Calculated properties

r2SCAN meta-GGA predicts that La2Zn7In [P-4m2] (remark: metallic, and in good metals electrons carry most of the heat) has an electronic thermal conductivity by Wiedemann Franz at 300 K of 20 W/(m K), a bulk over shear modulus of 1.93, a longitudinal sound speed of 4.23 km/s, a transverse sound speed of 2.34 km/s, a mean sound speed of 2.61 km/s, a Debye temperature of 285 K and a minimum lattice thermal conductivity of 0.67 W/(m K).